Calculated properties

| Formula | Space group | System | Functional | Volume [Å^3/atom] |
|---|---|---|---|---|
| rhombohedral Bi1 Fe2 O6 Ti1 | R3, No. 146 | biaxial ε_∥ = +3%, (0001) plane | CHGNet 0.3.0 (machine-learned potential) | 12 |
| Zr5C2N3 | R-3m | - | MACE-MPA-0 (machine-learned potential) | 13 |
| Sn2CGe | R3m | - | PET-OMat-S (machine-learned potential) | 23 |
| trigonal Mo2 Te8 Ti1 W1 | P3m1, No. 156 | - | LDA | 25 |
| L10 NiCu | P4/mmm | -2.4% biaxial strain in the (001) plane | LDA | 10 |
| BaCaF4 | R-3m | +0.75% biaxial strain in the (11-20) plane | PBEsol | 16 |
| orthorhombic Co3 Fe1 | Cmmm, No. 65 | uniaxial [001] strain of +2.25% | EAM (force field) | 11 |
| rhombohedral H1 K2 N1 | R3m, No. 160 | - | r²SCAN | 21 |